| Formula | Case | Theory | Zero-point energy [eV] |
|---|---|---|---|
| gaseous GeMe2Cl2⁻ | doublet, anion of: dichlorodimethylgermane | ωB97X-D3(BJ) | 2.033 |